Calculated properties

a monoclinic K2IrCl2Br4(110) slab (space group No. 12) (film thickness 11.5 Å) was studied in WC, where its work function equals 5.85 eV.
A thin film exposing the (101) face of Zr6C2N (thickness ≈ 10 Å, indexed as {301} in the underlying tetragonal cell) was studied in r²SCAN, where its work function equals 3.13 eV.
The (001) surface of NpS (space group Fm-3m) (13.5 Å film) was studied in PBEsol+D4, where its work function equals 2.94 eV.
Within LDA, the (010) surface of ZrIr6Al5 (space group Cmmm) (18.8 Å film) is found to have a work function of 5.08 eV.
Within LDA, an orthorhombic CsVSe3(110) slab (space group No. 20) (film thickness 12.9 Å) is found to have a work function of 3.86 eV.
Within r²SCAN, a tetragonal ScV4Ru5(101) slab (space group No. 123) (film thickness 11.8 Å) is found to have a work function of 3.98 eV.
an orthorhombic LaPTe(010) slab (space group No. 62) (film thickness 6.0 Å) was studied in optPBE-vdW, where its work function equals 4.26 eV.
Within GGA-PBEsol, a cubic Ta2VFe(110) slab (space group No. 225) (film thickness 6.5 Å) is found to have a work function of 4.68 eV.
an orthorhombic Rh2ZnB(110) slab (space group No. 63) (film thickness 13.9 Å) was studied in r²SCAN, where its work function equals 4.19 eV.
a rhombohedral Ti8Ta6Al(10-11) slab (space group No. 148) (film thickness 11.8 Å) was studied in SG4, where its work function equals 3.45 eV.
The (001) surface of Sr2Au (space group Pnnm) (4.5 Å film) was studied in r²SCAN+SOC, where its work function equals 2.79 eV.
Within HSE, the (110) surface of TiNb (space group Pm-3m) (13.7 Å film) is found to have a work function of 4.65 eV.